With detailed balance with unit sticking on r²SCAN+rVV10//rev-vdW-DF2, we obtain for MoOI4 adsorbed on Mo(321) (remark: the same calculation in rev-vdW-DF2 missed its lab check on binding energies; some starts fell apart, so it may be short-lived) a log10 of the desorption rate constant in s⁻¹ (200 °C) of -79.9, a log10 of the desorption rate constant in s⁻¹ (300 °C) of -62.8 and a log10 of the desorption rate constant in s⁻¹ (400 °C) of -50.8.
With detailed balance with unit sticking on optB88-vdW//rev-vdW-DF2, we obtain for CH3Cl adsorbed on the Ru (0001) facet (remark: the same calculation in rev-vdW-DF2 missed its lab check on binding energies) a log10 of the desorption rate constant in s⁻¹ (200 °C) of 8.5, a log10 of the desorption rate constant in s⁻¹ (300 °C) of 9.6 and a log10 of the desorption rate constant in s⁻¹ (400 °C) of 10.3.
With detailed balance with unit sticking on RPBE//rev-vdW-DF2, we obtain for AlCl3 adsorbed on the Rh (111) facet (remark: the same calculation in rev-vdW-DF2 missed its lab check on binding energies; some starts fell apart, so it may be short-lived) a log10 of the desorption rate constant in s⁻¹ (200 °C) of 7.1, a log10 of the desorption rate constant in s⁻¹ (300 °C) of 8.6 and a log10 of the desorption rate constant in s⁻¹ (400 °C) of 9.7.
Calculations on Si3H8 adsorbed on Si-terminated TaSi2(10-12) with detailed balance with unit sticking on r²SCAN+rVV10//rev-vdW-DF2 (remark: the same calculation in rev-vdW-DF2 missed its lab check on binding energies; some starts fell apart, so it may be short-lived) yield a log10 of the desorption rate constant in s⁻¹ (200 °C) of 5.5, a log10 of the desorption rate constant in s⁻¹ (300 °C) of 7.7 and a log10 of the desorption rate constant in s⁻¹ (400 °C) of 9.2.
Calculations on AlH3 adsorbed on the Ir (111) facet with detailed balance with unit sticking on optB88-vdW//rev-vdW-DF2 (remark: the same calculation in rev-vdW-DF2 missed its lab check on binding energies; a bond is so stretched that an adsorbate may be little more than its pieces) yield a log10 of the desorption rate constant in s⁻¹ (200 °C) of -26.0, a log10 of the desorption rate constant in s⁻¹ (300 °C) of -18.7 and a log10 of the desorption rate constant in s⁻¹ (400 °C) of -13.5.
Calculations on Al(EtCp)Cl2 adsorbed on Al/Ni-terminated NiAl(110) with detailed balance with unit sticking on rev-vdW-DF2 (remark: this method missed its lab check on binding energies) yield a log10 of the desorption rate constant in s⁻¹ (200 °C) of -0.4, a log10 of the desorption rate constant in s⁻¹ (300 °C) of 2.6 and a log10 of the desorption rate constant in s⁻¹ (400 °C) of 4.8.
Calculations on NH3 adsorbate on Al3Ta(110), Al-terminated with detailed balance with unit sticking on RPBE//rev-vdW-DF2 (remark: the same calculation in rev-vdW-DF2 missed its lab check on binding energies) yield a log10 of the desorption rate constant in s⁻¹ (200 °C) of 10.1, a log10 of the desorption rate constant in s⁻¹ (300 °C) of 10.8 and a log10 of the desorption rate constant in s⁻¹ (400 °C) of 11.4.
Calculations on C2H6* on tetragonal MoSi2(110) (Mo/Si termination) with detailed balance with unit sticking on rev-vdW-DF2 (remark: this method missed its lab check on binding energies) yield a log10 of the desorption rate constant in s⁻¹ (200 °C) of 11.1, a log10 of the desorption rate constant in s⁻¹ (300 °C) of 11.7 and a log10 of the desorption rate constant in s⁻¹ (400 °C) of 12.0.
Calculations on Rh(acac)(CO)2 adsorbed on Si-terminated MnP-type RhSi(011) (axes b < a < c) (acac: acetylacetonate) with detailed balance with unit sticking on r²SCAN+rVV10//rev-vdW-DF2 (remark: the same calculation in rev-vdW-DF2 missed its lab check on binding energies) yield a log10 of the desorption rate constant in s⁻¹ (200 °C) of -16.2, a log10 of the desorption rate constant in s⁻¹ (300 °C) of -10.2 and a log10 of the desorption rate constant in s⁻¹ (400 °C) of -6.0.
Calculations on cyclo[C(CHCH3)CHCHCHCH] adsorbed on Ru/Si-terminated CsCl-type RuSi(110) with detailed balance with unit sticking on r²SCAN+rVV10//rev-vdW-DF2 (remark: the same calculation in rev-vdW-DF2 missed its lab check on binding energies) yield a log10 of the desorption rate constant in s⁻¹ (200 °C) of -0.6, a log10 of the desorption rate constant in s⁻¹ (300 °C) of 2.7 and a log10 of the desorption rate constant in s⁻¹ (400 °C) of 5.0.
Calculations on BHCl2 adsorbed on the W (110) facet with detailed balance with unit sticking on optB88-vdW//rev-vdW-DF2 (remark: the same calculation in rev-vdW-DF2 missed its lab check on binding energies) yield a log10 of the desorption rate constant in s⁻¹ (200 °C) of -7.1, a log10 of the desorption rate constant in s⁻¹ (300 °C) of -2.8 and a log10 of the desorption rate constant in s⁻¹ (400 °C) of 0.1.
With detailed balance with unit sticking on RPBE//rev-vdW-DF2, we obtain for NO on the Si-terminated C49-TiSi2(021) surface (a < c < b) (remark: the same calculation in rev-vdW-DF2 missed its lab check on binding energies; the surface itself rearranges) a log10 of the desorption rate constant in s⁻¹ (200 °C) of -0.9, a log10 of the desorption rate constant in s⁻¹ (300 °C) of 2.3 and a log10 of the desorption rate constant in s⁻¹ (400 °C) of 4.4.